Simulation summary

compound  symmetry  case  theory  total spin-up minus spin-down population of the Cd atoms [electrons]  total spin-up minus spin-down population of the Ga atoms [electrons]  total spin-up minus spin-down population of the Mn atoms [electrons]  total spin-up minus spin-down population of the N atoms [electrons]
wurtzite GaN  P63mc  Cd on Ga's site next to Mn on Ga's site, charge -1, spin 2, about Cs symmetry  PBEsol on HSE06 geometries  0.00  0.15  3.54  0.30